DFT (PBEsol) predicts that a neutral phosphorus-site vacancy (next to 4 Nb and 2 Ta) in TaNbP₂ [Imm2] (36-atom simulation cell, with respect to the elemental phases) (remark: doubtful: it includes the strain energy of another functional's geometry) has a formation energy E_f of 4.6 eV.
MACE-MPA-0+D3(BJ) (machine-learned potential) gives a neutral boron-site vacancy (site 1 of 3) in AlBN₂ [Cm] (36-atom simulation cell, with respect to the elemental phases) a formation energy E_f of 4.4 eV.
DFT (PBE) predicts that a neutral oxygen-site vacancy in rutile SnO₂ [P4₂/mnm] (24-atom simulation cell, Sn-rich chemical potentials) has a formation energy E_f of 1.4 eV.
revTPSS gives a neutral titanium-site vacancy in B2 TiRu (32-atom simulation cell, Ru-rich chemical potentials) (remark: doubtful: it includes the strain energy of another functional's geometry) a formation energy E_f of 3.0 eV.
DFT (r2SCAN) gives a neutral aluminum self-interstitial in Ga₂AlAsSb₂ [Cm] (36-atom simulation cell, with respect to the elemental phases) (remark: doubtful: it includes the strain energy of another functional's geometry) a formation energy E_f of 1.4 eV.
MACE-MPA-0 (machine-learned potential) predicts that a neutral gallium-site vacancy (site 1 of 2) in InGa₂Al₃N₆ [P3m1] (36-atom simulation cell, with respect to the elemental phases) has a formation energy E_f of 6.2 eV.
DFT-LDA gives a neutral hafnium-site vacancy in HfZrSSe₃ [P3m1] (24-atom simulation cell, with respect to the elemental phases) (remark: doubtful: it includes the strain energy of another functional's geometry) a formation energy E_f of 7.2 eV.
DFT (PBEsol) gives a neutral oxygen-site vacancy (4-fold site) in SnSiO₄ [Cmmm] (24-atom simulation cell, with respect to the elemental phases) (remark: doubtful: a label or description may not fit the structure that was computed) a formation energy E_f of 3.7 eV.
DFT (PBEsol) gives a neutral tellurium-site vacancy (6-fold site) in Nb₃Te₄ [P6₃/m] (28-atom simulation cell, Nb-rich chemical potentials) a formation energy E_f of 2.0 eV.
SevenNet-0 (machine-learned potential) gives a neutral aluminum-site vacancy (site 2 of 3) in HfAl₃ [C2/m] (32-atom simulation cell, Al-rich chemical potentials) a formation energy E_f of 1.7 eV.
DFT (PBEsol) gives a neutral Li interstitial in Sc3InN4 [R-3m] (32-atom cell, from the pure elements) a formation energy E_f of 2.3 eV.
DFT (PBEsol) gives a neutral tin-site vacancy (site 1 of 2) in AgCu₅Sn₂ [Pmm2] (32-atom simulation cell, with respect to the elemental phases) a formation energy E_f of 1.8 eV.
PBE+D3(BJ) predicts that a neutral oxygen-site vacancy in SiO₂ [P3₁21] (27-atom simulation cell, Si-rich chemical potentials) (remark: doubtful: it includes the strain energy of another functional's geometry) has a formation energy E_f of 1.2 eV.
SevenNet-0 (machine-learned potential) gives a neutral copper interstitial in In₄Ga₃AlN₈ [Cm] (32-atom simulation cell, with respect to the elemental phases) a formation energy E_f of 2.7 eV.
DFT (PBE) predicts that a neutral monovacancy in Se [P3₁21] (in-plane strain: -0.8% biaxial, plane: (0001), cell size: 27 atoms, μ_i = μ_i(pure element)) (remark: doubtful) has a formation energy E_f of 0.9 eV.
PBE+D3(BJ) predicts that a neutral oxygen-site vacancy (next to 3 Mg and 3 Zn) in Mg₂ZnO₃ [P2₁/m] (24-atom simulation cell, with respect to the elemental phases) (remark: doubtful: it includes the strain energy of another functional's geometry) has a formation energy E_f of 5.1 eV.
DFT (PBEsol) predicts that a neutral carbon-site vacancy (3-fold site) in WSiC₂ [R3m] (28-atom simulation cell, with respect to the elemental phases) has a formation energy E_f of 1.2 eV.
vdW-DF-cx gives a neutral indium-site vacancy (next to 3 P and 1 Sb) in In₂PSb [P3m1] (36-atom simulation cell, with respect to the elemental phases) (remark: doubtful: it includes the strain energy of another functional's geometry) a formation energy E_f of 2.6 eV.
SevenNet-0 (machine-learned potential) predicts that a neutral cadmium-site vacancy (site 1 of 5) in Cd₅ZnSe₃Te₃ [Cm] (36-atom simulation cell, with respect to the elemental phases) has a formation energy E_f of 1.8 eV.
DFT (PBE) predicts that a neutral lithium interstitial in Zn₂SnGeO₆ [R3] (40-atom simulation cell, with respect to the elemental phases) has a formation energy E_f of -0.5 eV.
r2SCAN+rVV10 predicts that a neutral Br vacancy in Cs2AgYBr6 [Fm-3m] (30-atom cell, from the pure elements) (remark: doubtful: it includes the strain energy of another functional's geometry) has a formation energy E_f of 3.8 eV.
vdW-DF-cx gives a neutral H interstitial in W2B [I4/mcm] (24-atom cell, W-rich) (remark: doubtful: it includes the strain energy of another functional's geometry) a formation energy E_f of 0.7 eV.
DFT (PBEsol) predicts that a neutral Ir-on-W antisite in IrWO5 [Amm2] (28-atom cell, from the pure elements) (remark: doubtful: it includes the strain energy of another functional's geometry) has a formation energy E_f of 5.2 eV.
PET-OMat-S (machine-learned potential) gives a neutral platinum-site vacancy in pyrite-type PtP₂ (24-atom simulation cell, Pt-rich chemical potentials) a formation energy E_f of 5.8 eV.
MACE-MPA-0 (machine-learned potential) predicts that a neutral indium antisite on the aluminum site in InAlSb₂ [P-4m2] (32-atom simulation cell, with respect to the elemental phases) has a formation energy E_f of 0.1 eV.
PET-OMat-S (machine-learned potential) gives a neutral molybdenum antisite on the vanadium site in MoVS₂Te₂ [P3m1] (24-atom simulation cell, with respect to the elemental phases) (remark: doubtful: it includes the strain energy of another functional's geometry) a formation energy E_f of 0.3 eV.
DFT (r2SCAN) gives a neutral Al vacancy in IrRhAl2 [P4/mmm] (32-atom cell, from the pure elements) a formation energy E_f of 2.2 eV.
SevenNet-0 (machine-learned potential) gives a neutral germanium antisite on the tellurium site in a sheet of GaGeTe (24-atom simulation cell, with respect to the elemental phases) a formation energy E_f of 1.5 eV.
DFT-LDA predicts that a neutral Se interstitial in Sb4SSeTe4 [P1] (30-atom cell, from the pure elements) (remark: doubtful: it includes the strain energy of another functional's geometry) has a formation energy E_f of 1.3 eV.
MACE-MPA-0 (machine-learned potential) gives a neutral Nd vacancy in NdS [Fm-3m] (32-atom cell, S-rich) a formation energy E_f of -2.3 eV.
PBE+D3 gives a neutral sulfur self-interstitial in Zn₂SSe [R3m] (28-atom simulation cell, with respect to the elemental phases) (remark: doubtful: it includes the strain energy of another functional's geometry) a formation energy E_f of 2.0 eV.
DFT (PBEsol) predicts that a neutral silver-site vacancy in L12-ordered Cu₃Ag (32-atom simulation cell, Ag-rich chemical potentials) has a formation energy E_f of 1.2 eV.